Computed values

Zn and Sn co-doped wurtzite GaN (16.7% and 16.7% of cation sites, respectively), stress-free, one quasi-random Ga32Zn8Sn8N48 cell
functional: LDA
remark: not checked against measurements; the gap is narrow, which makes responses unsure
electromechanical coupling kt²: 2.4 %

dimerized (100) surface of Si0.5Ge0.5 with (2×1) periodicity and one hydrogen atom adsorbed on each dimer atom, Cl atom (in ClMoO2; bonded to Mo) of the adsorbed product of the step Si-H* + MoO2Cl2 → Si-MoO2Cl* + HCl, coverage 0.82 per nm²
functional: r2SCAN ΔSCF on r2SCAN+rVV10 geometries
remark: not checked against measurements; one random arrangement of the alloy; the product may have lower forms
initial-state part of the Cl 2p3/2 shift (relative to Cl bonded to Mo in gaseous MoO2Cl2): -0.75 eV

bixbyite indium oxide, nitrogen-on-oxygen substitution (N_O), charge +3, 2 unpaired electrons, N relaxed off the site, no free-carrier scattering, 1e20 defects/cm³
functional: HSE06 (partly with r2SCAN force constants) + T-matrix and Boltzmann transport
remark: the same calculation in r2SCAN missed its lab check on dopants that give free carriers; the defect's scattering is probably a little low; leaves out scattering by the defect's spin or reorientation; rough, as an atom is too loosely held to be harmonic
lattice thermal conductivity at 300 K (free paths limited by boundaries to 20 nm): 3.09 W/(m K)
lattice thermal conductivity at 300 K (free paths limited by boundaries to 100 nm): 4.39 W/(m K)
lattice thermal conductivity at 300 K (free paths limited by boundaries to 1000 nm): 6.45 W/(m K)

GaF3(01-12) (5-fold-coordinated site), ligand transfer F* + SiCl4 → Cl* + SiFCl3, which hands Cl to a top Ga atom (originally bonded to 5 F), 2.01 nm² cell
functional: r2SCAN+rVV10
remark: not checked against measurements
adsorption energy before reaction (negative if bound): -0.74 eV
reaction energy (from the separated reactants to the separated products): -0.59 eV
reaction energy (from the separated reactants to the adsorbed products, before desorption): -1.14 eV
desorption energy of the gaseous product: 0.54 eV

reaction MoO2Br2* + SiH3* → MoO2Br* + SiH3Br* on the Si-terminated tetragonal MoSi2(112) surface
functional: harmonic transition-state theory on optB88-vdW//rev-vdW-DF2
remark: the same calculation in rev-vdW-DF2 missed its lab check on barriers
log10 of the forward rate constant in s⁻¹ (200 °C, per site at unit coverages): 0.7
log10 of the forward rate constant in s⁻¹ (300 °C, per site at unit coverages): 2.7
log10 of the forward rate constant in s⁻¹ (400 °C, per site at unit coverages): 4.1

otherwise H-terminated Si(001)-2×1, band of the antisymmetric Ge-H stretch of GeH3 bonded to Ge (mixed with the antisymmetric Ge-H stretch of GeH3 bonded to Si; 2 modes per cell) at the reacting site after the step Ge2H6(g) → GeH3* + GeH3* (at neighbouring atoms of two dimers in one row (bare Si and bare Ge)), 2.4 nm² cell
functional: r2SCAN+rVV10
remark: the product may have lower forms
mean length of the stretching bonds: 1.529 Å
Cartesian force constant between the bond's two atoms (along the bond): 15.8 eV/Å²
share of the named motion in the band: 71 %

Nb/1H-WSe2 monolayer with one upper-face Se monovacancy (one Nb atom, no substrate), at the transition state for passing through
functional: r2SCAN+rVV10
remark: the top is a crossing of two electronic states
height above the sheet's mid-plane: -2.68 Å
Bader charge of Nb: 1.03 e
shortest Nb-Se distance: 2.38 Å
shortest Nb-W distance: 2.78 Å
deformation energy of the sheet: 2.62 eV

V_O near an interface of HfO2/SiO2/Si(001), 2.1 Å into the amorphous SiO2 from interface 2, the first interface of SiO2 with HfO2, at a site bonded to 2 Si, Fermi level at the VBM of Si, against O2 molecules
functional: HSE06
remark: one site in one model; not checked against measurements
formation energy (charge 0): 5.14 eV